Calculated properties

At the r2SCAN+rVV10 level, the etch step (*Si)(*SiF)SiF2 + F2(g) → (*SiF)SiF3 + *SiF (F2 breaking the Si-Si back bond; once the site has reacted with 1 F2) on Si(110) surface with each topmost Si atom bonded to one F atom (1.25 nm² surface cell) shows a change in the cell's outward dipole (after the step, with any gaseous product gone, from the surface before the step) of -0.10 e Å.

According to B2GP-PLYP-D3(BJ)//ωB97X-D3(BJ), the gas-phase dissociative ionization e⁻ + W(C2Me2)(CO)5 → W(CO)5⁺ + MeC≡CMe + 2 e⁻ (C2Me2: 2-butyne) (remark: not checked against measurements) has a thermochemical threshold energy at 0 K of 9.84 eV.

According to LAK on r2SCAN geometries, a Zn atom (bonded to 4 O; 3.27 Å from the defect) at an O vacancy (charge 0; the missing O was bonded to 2 Ga and 1 Zn; nearest metals Ga at 1.5 Å, Ga at 1.6 Å, Zn at 3.3 Å, Ga at 3.3 Å and Ga at 3.5 Å) in amorphous Ga-Zn-O with Ga:Zn = 2:1 (remark: such values missed their lab check; a learned potential made the glass) has a quadrupole coupling C_Q of ⁶⁷Zn of 19.3 MHz.

According to LAK with a full core hole on r2SCAN geometries, an O atom (neighbours Ga at 1.85 Å (which has 4 O), Zn at 1.93 Å (4 O), Zn at 1.96 Å (4 O); 3.1 Å from the defect) at an O vacancy (charge 0; the missing O was bonded to 4 Zn; nearest metals Zn at 1.6 Å, Zn at 1.7 Å, Zn at 1.9 Å, Zn at 2.4 Å and Zn at 3.1 Å) in amorphous Ga-Zn oxide (Ga:Zn = 1:5) (remark: such values missed their lab check; a learned potential made the glass) has a shift of the onset of the O K-edge absorption (relative to the same atom without the defect) of -0.14 eV and a shift of the centroid of the O K-edge absorption (relative to the same atom without the defect) of 0.23 eV.

According to LAK on r2SCAN geometries, diamond (space group Fd-3m) doped with 0.781 at.% substitutional boron on carbon sites (1.4×10²¹ atoms/cm³) (periodic dopants in the neutral charge state, lattice vectors of the r2SCAN-relaxed undoped host, spin-orbit effects omitted) (remark: the same calculation in HSE06 missed its lab check) has a calculated change in the band gap (undoped host with as many holes in jellium) of 0.014 eV, an optical effective mass (undoped host with as many holes in jellium) of 0.493 m_e and a unscreened plasma energy (undoped host with as many holes in jellium) of 1.97 eV.

At the DFT (r2SCAN) level, a Zn atom (bonded to 4 O; 3.55 Å from the defect) at an O vacancy (charge +2; the missing O was bonded to 4 Zn; nearest metals Zn at 1.8 Å, Zn at 2.1 Å, Zn at 2.4 Å, Zn at 2.5 Å and Ga at 3.0 Å) in amorphous Ga-Zn-O with Ga:Zn = 1:1 (remark: not checked against measurements; a learned potential made the glass; without the cell's charged background, about 0.2 eV higher per unit of positive charge; with the core hole its sign may differ) shows an initial-state Zn 1s binding-energy shift (relative to its element's mean in the defect-free film) of -0.06 eV and an initial-state Zn 1s binding-energy shift (relative to the same atom without the defect) of -0.05 eV.

At the RPBE on r2SCAN geometries level, dissolved Sn in IrO2 [P42/mnm] (rich limits set by the pure elements or spontaneous vacancies, ignoring other compounds) (remark: the same calculation in r2SCAN missed its lab check; this route is in doubt) shows an equilibrium activation energy of diffusion by Ir vacancies, from its most stable site (Ir-rich) of 6.28 eV and an equilibrium activation energy of diffusion by Ir vacancies, from its most stable site (O-rich) of 4.46 eV.

At the transition-state theory on HSE06-D3(BJ)//r2SCAN+rVV10 with a ωB97M-V cluster correction level, the etch step (*O)3Si(CH3) + HF(g) + H2O(g) → (*O)3SiF + CH4(g) + H2O(g) (HF replacing CH3, with H2O as the proton's relay) on hydroxylated α-cristobalite SiO2(101) (4.9 OH/nm², single silanols) (1.63 nm² surface cell) (remark: r2SCAN+rVV10 missed its lab check on barriers; a higher saddle may lie on the way; a lower path may exist; other bonds change too) shows a log10 of the rate constant of crossing the barrier in s⁻¹ (from the adsorbed state, 25 °C) of -25.1, a log10 of the rate constant of crossing the barrier in s⁻¹ (from the adsorbed state, 250 °C) of -9.3 and a log10 of the rate constant of crossing the barrier in s⁻¹ (from the adsorbed state, 600 °C) of -1.0.

According to RPBE//r2SCAN+rVV10, the etch step (*N)SiF3 + CF4(g) → *N(CF3) + SiF4(g) (CF4 breaking the last Si-N back bond; once the site has reacted with 2 HF; the site also has a dative bond) on β-Si3N4(0001) with 6.0 NH2 and 6.0 NH per nm² (1.50 nm² cell) (remark: not checked against measurements; the reference surface relaxed to a lower form) has an adsorption energy before reaction (negative if bound) of 0.15 eV and a reaction energy (from the separated reactants to the separated products) of -0.30 eV.

At the DFT (r2SCAN) level, B_In-H_i in ZB indium(III) phosphide (charge +1, C3v symmetry, local vibrational mode: the highest of 10, mainly a stretch of P-H) shows a harmonic wavenumber of 2334 cm-1, a harmonic wavenumber (64-site cell, one k-point) of 2361 cm-1 and a harmonic wavenumber (D in place of the defect's H) of 1677 cm-1.

At the ωB97M-V//ωB97X-D3(BJ) level, the product complex of the gas-phase ligand exchange RuF5 + SiCl4 → RuClF4 + SiCl3F (quartet) (remark: not checked against measurements) shows an enthalpy at 298 K relative to the separated reactants of -157.0 kJ/mol.

According to r2SCAN+rVV10, the reaction N2H4 → NHNH2* + H* (dissociative adsorption) on bare Ta(110) surface (1.23 nm² surface cell) has a Bader charge of the reacting N atom at the transition state of -0.85 e and a Bader charge of the reacting H atom at the transition state of 0.06 e.

At the LAK on r2SCAN geometries level, an O atom (bonded to 1 In, 1 Ga and 1 Zn; 3.23 Å from the defect) at interstitial H (charge -1; as H on metal; nearest metals In at 1.8 Å, Ga at 2.2 Å, Ga at 2.5 Å, Ga at 2.7 Å and In at 2.8 Å) in amorphous oxide with a metal composition of In:Ga:Zn = 1:4:1 (remark: such values missed their lab check; a learned potential made the glass; usually not the lowest form at this charge; includes a lasting rearrangement of the glass) shows a quadrupole coupling C_Q of ¹⁷O of 4.39 MHz.

At the DD-r2SCAN level, interstitial W in monoclinic HfO2 [P21/c] (net spin 1 μB at charge -3 and 0 μB at charge -4) (remark: one charge is never the lowest (negative U); the host also self-traps holes; such values missed their lab check) shows an emission width at 0 K (hole capture at charge -4) of 0.38 eV.

At the rev-vdW-DF2 level, atomic F on the N-terminated ε-TaN(10-11) surface (4 F adatoms per cell (4.8 nm⁻²), the most weakly bound one in its preferred site while the rest remain adsorbed) shows a largest displacement of a host atom (in the cell, from all its F atoms together) of 0.22 Å and a strain energy of the host lattice (in the cell, from all its F atoms together) of 1.03 eV.

According to hybrid DFT (HSE06), Si_Al-Zn_Al in 2H-aluminum nitride (charge +1, spin 1/2, about C1 symmetry, nucleus: Al with 4 N at 1.86 to 1.92 Å, 1.9 Å from the atom with the most spin) (remark: the isotropic part lacks core polarization) has an isotropic ²⁷Al hyperfine coupling a of -25.7 MHz and an axial ²⁷Al hyperfine coupling b (A∥ = a + 2b) of 1.23 MHz.

At the DFT (PBEsol) level, a single Cu adatom on Al(111) under 1.5% of biaxial tension (remark: the same calculation in r2SCAN+rVV10 missed its lab check on metal adatoms) shows an adsorption energy from the free atom (negative if bound) of -3.227 eV.

At the DFT (r2SCAN) level, Co (cobalt) [P6_3/mmc] ((11-20)[0001] shear loading, all other σij = 0) (remark: not checked against measurements; this functional wrongly puts hcp cobalt above fcc, which may make its peak early; in PBEsol an instability sets in before the peak) shows an engineering shear strain at the peak stress of 10.5 %.

At the DFT (r2SCAN) level, a Ge dangling bond (backed by three Ge) with added OH near the interface of GeO2 on Ge(001) (1.4 Å into the Ge from interface 2) (remark: one site in one model; the site was built around H, so may be tight; a lower structure may be missing; the passivant also bonds to other atoms; its depth differs with its charge; not checked against measurements) shows a passivation reaction energy (negative if exothermic) exchanging atoms with O2 molecules and H2 molecules (Fermi level at mid-gap of Ge) of -2.69 eV and a passivation reaction energy (negative if exothermic) from H2O, releasing 1/2 H2 (Fermi level at mid-gap of Ge) of -0.21 eV.

At the r2SCAN+rVV10//rev-vdW-DF2 level, HCOOH* → HCOO* + H* on Mo(110) already carrying 5.3 × 10¹⁴ I adatoms/cm² (surface cell area 1.12 nm²) (remark: not checked against measurements) shows a reaction energy (each species adsorbed separately) of -1.13 eV.

According to LAK with a full core hole on r2SCAN geometries, an O atom (neighbours Zn at 2.04 Å (which has 5 O), In at 2.06 Å (6 O), In at 2.13 Å (6 O), Ga at 2.25 Å (5 O)) in amorphous oxide with a metal composition of In:Ga:Zn = 3:1:2 (defect-free quenched configuration #7, spectral broadening 1 eV, measured ZnO peak used as the energy calibration standard) (remark: not checked against measurements; a learned potential made the glass) has a peak cross-section of the O K-edge absorption (1st of 4 peaks) of 0.68 Mb, a peak cross-section of the O K-edge absorption (2nd of 4 peaks) of 0.78 Mb, a peak cross-section of the O K-edge absorption (3rd of 4 peaks) of 0.85 Mb and a peak cross-section of the O K-edge absorption (4th of 4 peaks) of 0.63 Mb.

According to PBE0-D3(BJ)/SMD//B3LYP-D4, the aqueous cleavage of the Si-O bond of Si(CH3)2-O in the ring Si(CH3)2O(SiH2O)3 (a cluster model of a low-k organosilicate) by water (3 further explicit waters, in pure water, direct path with no adduct) (remark: this method missed its lab check) has a Gibbs energy of the reactant complex relative to the separated reactants (25 °C) of 22.3 kJ/mol, a Gibbs energy of the transition state relative to the separated reactants (Si-O forms, Si-O breaks and 4 H transfers, 25 °C) of 128.4 kJ/mol and a Gibbs energy of the product complex relative to the separated reactants (25 °C) of 26.0 kJ/mol.

At the HSE06 + one-dimensional multiphonon theory level, Au on In's site in bixbyite In2O3 [Ia-3] (on the In site with 6 O neighbours at a mean 2.19 Å, net spin 1 μB at charge +1 and 0 μB at charge 0, in a metastable form at charge +1) (remark: one charge is never the lowest (negative U); the host also self-traps holes; depends on where the coupling is taken; such values missed their lab check badly, and real capture can be far faster) shows a direct multiphonon capture cross-section at 300 K (hole capture at charge 0) of 5e-16 cm², a direct multiphonon capture cross-section at 150 K (hole capture at charge 0) of 5.9e-16 cm², a direct multiphonon capture cross-section at 450 K (hole capture at charge 0) of 4.5e-16 cm², a direct multiphonon capture coefficient at 300 K (hole capture at charge 0) of 2.6e-09 cm³/s and an activation energy of the capture cross-section near 300 K (hole capture at charge 0) of -0.01 eV.

According to DFT (r2SCAN), Na on Sn's site next to interstitial H in α-SnO [P4/nmm] (charge 0) (remark: such values missed their lab check, which had only other elements) has an initial-state Sn 3d binding-energy shift from the perfect crystal (one atom 4.3 Å from the defect's centre) of -0.14 eV, an initial-state Sn 3d binding-energy shift from the perfect crystal (one atom 4.6 Å from the defect's centre, the lower in value of 2 sorts there) of -0.20 eV and an initial-state Sn 3d binding-energy shift from the perfect crystal (one atom 4.6 Å from the defect's centre, the higher in value of 2 sorts there) of -0.05 eV.